formula & symmetry & functional & remark & CBM effective mass [m_0] \\
\hline
Pb2Sn2S3Te & Amm2 & LDA & doubtful: the gap is so narrow that the bands may be inverted & 0.31 \\
Ca$_{2}$BiCl & R$\bar{3}$m & optB88-vdW & - & 0.15 \\